First-principles data

Within optB88-vdW//r2SCAN+rVV10, a full inhibitor layer of p-toluidine (bound by toluidine → C7H8N* + ½ H2) on pristine (100) surface of TiN (surface cell area 1.78 nm², 5.6 molecules nm⁻²) (remark: r2SCAN+rVV10 missed its lab check on layers' densities and losses) is found to have an average reaction energy per molecule of -1.20 eV.